Calculated properties

α-quartz GeO2 (space group P3_121), Mn_i defect; DFT (r2SCAN) (remark: this charge state isn't settled); distance from the Mn atom to its nearest neighbour, O (charge +4) 1.74 Å; distance from the Mn atom to its nearest neighbour, O (charge +2) 2.06 Å; distance from the Mn atom to its nearest neighbour, O (charge 0) 2.02 Å
Pb2ZrTiO6 (space group R3m), Mn on Ti's site; DFT (r2SCAN); distance from the Mn atom to its nearest neighbour, O (charge +3) 1.72 Å; displacement of the Mn atom from the lattice site (charge +3) 0.05 Å; distance from the Mn atom to its nearest neighbour, O (charge 0) 1.89 Å; displacement of the Mn atom from the lattice site (charge 0) 0.09 Å; distance from the Mn atom to its nearest neighbour, O (charge -1) 1.92 Å; displacement of the Mn atom from the lattice site (charge -1) 0.07 Å